Computed values

calcium pyroniobate in #227; HSE06; calculated widest band gap in the vicinity of the Fermi level: 3.045 eV; calculated E$_{LUMO}$ − E$_{HOMO}$: 3.045 eV [measured: Ca2Nb2O7 (phase not stated): band gap = 4.3 eV (powder)]
PrNi$_2$In in #51; r2SCAN; density of states N(E) averaged over approximately E$_F$ ± 0.4 eV: 0.885 states/eV per atom; spin polarization near E$_F$: 35.40 %; largest local spin magnetic moment μ$_{spin}$: 2.044 μ_B
Nb$_2$Mo$_{16}$C$_9$ in #8, distant dopant pair; HSE06; density of states N(E) averaged over approximately E$_F$ ± 0.4 eV: 0.466 states/eV per atom
CuSnSb$_2$(1 1 0) surface in #122, film 4.3 angstroms in thickness; HSE06; calculated band gap: 0.00 eV
Mg$_2$CdHgSe$_4$(0 1 0) surface in #8, film 6.4 angstroms in thickness; r2SCAN; conduction band minimum below the vacuum level: 3.82 eV
CrMoCN in #164, neutral vacant Mo site (Va$_\text{Mo}$) (next to 6 C), 32-atom simulation cell, with respect to the elemental phases; PET-OMAD-S (machine-learned potential); E$_{form}$: 4.53 eV
ZnMn$_2$SnO$_6$ in #146, Se on the O site (Se$_\text{O}$) (3-fold site), site fraction 1/24; r2SCAN+rVV10; calculated E$_{LUMO}$ − E$_{HOMO}$: 0.000 eV
Au$_3$Ag$_2$ in #83; PET-OMAD-S (machine-learned potential); formation energy from the elements: -0.05 eV per atom
CoPt$_2$Ni(1 1 0) surface in #123, film 7.5 angstroms in thickness; r2SCAN; WF: 5.14 eV
MnCoGa(1 1 0) surface in #107, film 6.3 angstroms in thickness; r2SCAN; magnetization M: 1.67 μ_B/atom
Heusler TiNi$_2$Sn(1 1 0) surface, film 4.3 angstroms in thickness; r2SCAN; mean NN distance: 2.459 Å; film thickness measured between the outermost atomic centers: 2.684 Å; min. internuclear distance: 2.406 Å
CaPt$_2$AlSi(1 0 0) surface in #129, film 8.3 angstroms in thickness; r2SCAN; WF: 3.97 eV
RbKCaH$_4$ in #107; PET-OMAD-S (machine-learned potential); C44: 13.77 GPa; Poisson's ratio (Voigt–Reuss–Hill average): 0.189; longitudinal wave speed c$_L$ in a polycrystal: 4.416 km/s; transverse sound velocity v$_t$ of the polycrystalline aggregate: 2.736 km/s; Debye temperature from elastic constants: 331.8 K
Sc$_3$MnAl$_3$Si$_2$ in #157, Sn on the Si site (Sn$_\text{Si}$), site fraction 1/6; PET-OMat-S (machine-learned potential) (remark: not the ground state); energy of substitution: 0.86 eV
Mn3Co4Pt in P4mm; PBEsol (remark: doubtful); density of states N(E) averaged over approximately E$_F$ ± 0.4 eV: 1.349 states/eV per atom; spin polarization near E$_F$: -12.93 %; largest local spin magnetic moment μ$_{spin}$: 1.821 μ_B
(100)-oriented AgNbSe3 surface in #63, 6.9 Å film; HISS (remark: doubtful: this k-mesh is coarse for a metal); IP: 6.09 eV
Zn$_3$Mo$_2$O$_9$ in #11, P on the O site (P$_\text{O}$) (site 5 of 7), site fraction 1/36; AM05 (remark: doubtful: it includes the strain energy of another functional's geometry); energy of substitution: 5.22 eV
HfNb$_6$Mo$_2$, slab cut parallel to the (001) plane, ~9 Å thick, indexed on the ordered crystal's axes, outermost Nb replaced by V; PBEsol+SOC; WF: 3.81 eV
In$_4$PAs$_3$(11$\bar{2}$0) surface in #166, film 9.9 angstroms in thickness; r2SCAN+D3(BJ); WF: 4.73 eV
BaYPt$_2$P$_2$ in #164; r2SCAN; formation energy from the elements: -1.38 eV per atom
Ag$_3$Sn(10$\bar{1}$0) surface in #194, film 10.3 angstroms in thickness; r2SCAN; mean NN distance: 2.880 Å; film thickness measured between the outermost atomic centers: 8.750 Å; min. internuclear distance: 2.841 Å
TiNi$_6$Ge$_6$(10$\bar{1}$1) surface in #191, film 3.8 angstroms in thickness; PBEsol; mean NN distance: 2.304 Å; film thickness measured between the outermost atomic centers: 4.175 Å; min. internuclear distance: 2.229 Å
HfZrTi$_2$Cu$_4$Si$_8$ in #107; PET-OMAD-S (machine-learned potential); bulk elastic modulus: 131 GPa
TaPd$_5$Al$_4$(1 0 1) surface in #123, film 11.6 angstroms in thickness; HSE12s; density of states N(E) averaged over approximately E$_F$ ± 0.2 eV: 0.418 states/eV per atom